First-principles data

Within PBEsol (partly with r2SCAN force constants) + T-matrix and Boltzmann transport, substitutional Nb on the C site in 3C-silicon carbide (1×10²⁰ cm⁻³ defects in the +3 charge state, Nb displaced on relaxation into an interstitial–vacancy-like pair, without phonon–carrier scattering) (remark: the same calculation in r2SCAN missed its lab check on dopants that give free carriers; the defect's scattering is probably a little low; may not be converged in the phonon mesh) is found to have a reduction of the lattice thermal conductivity at 300 K of 71 % and an added thermal resistivity at 300 K of 5.1 m K/kW.